Computed values

HfZrO4 [P-4m2], +1.6% biaxial strain in the (110) plane by PET-OMAD-S (machine-learned potential) => E_strain 6.797 meV/atom, average in-plane stress (σxx + σyy)/2 (tensile > 0) 5.945 GPa
Al3PAs2 [P3m1], constrained to the Ga3PAs2 lattice by DFT (PBE) => K0 70 GPa
ZnSiO3 (zinc metasilicate) [C2/m], under uniaxial strain of +3% in the [010] direction by rigid-ion Morse (force field) (remark: doubtful: it relaxed to a cell whose proportions differ from the given one's by over 8%) => E_strain 5.400 meV/atom, applied uniaxial stress (σ > 0 for tension) 5.174 GPa
WMoS2Se2 [Pm], -1% biaxial strain in the (001) plane by PBE+D3(BJ) => maximum distance from Mo to its first-shell neighbors 2.524 Å, out-of-plane strain normal to (001) 0.387 %
MoW2Si6 [C222], -2% biaxial strain parallel to (010) by HSE03 (remark: doubtful: so small a gap may close between the k-points) => computed bandgap 0.1 eV
VZr2HfO8 [Amm2] by r2SCAN+rVV10 (remark: doubtful: the average over energy may be far from the value at the Fermi level itself, and can even change the other way) => density of electronic states g(E) within roughly 0.4 eV on either side of the Fermi level 0.118 states/eV per atom
MnFe3 [P4/mmm] by r2SCAN meta-GGA => density of electronic states g(E) within roughly 0.2 eV on either side of the Fermi level 0.906 states/eV per atom, Fermi-surface average of vF 3.262 10⁵ m/s, spin polarization near EF 32.58 %, highest spin magnetic moment among all atomic sites 2.401 μB
ZrGeSi2O8 [P2/m], -1% biaxial strain parallel to (100) by rigid-ion Morse (force field) => cell volume per atom 10 A^3/atom